{"formula": "fluorite CaF2", "case": "vacancy-hydrogen pair (Vac_{Ca}–H_{i}), charge -1, C2v symmetry", "xc": "r2SCAN", "mean bond length d_H–F from the defect H to its 2 nearest F atoms (72-atom host supercell, 1×1×1 k-mesh) [Å]": 1.151, "r(H···F) (defect H to nearest acceptor it faces, 72-site cell, 1×1×1 k-mesh) [Å]": 1.156, "total spin magnetic moment [Bohr magnetons]": 0}